| compound | space group | theory | remark | energy of mixing from In2SbBi and Al2SbBi in the P4mm structure [meV/atom] |
|---|---|---|---|---|
| AlInSbBi | Pmm2 | PBE+D3(BJ) | doubtful: the cell and its end members may not have kept one structure | 46.78 |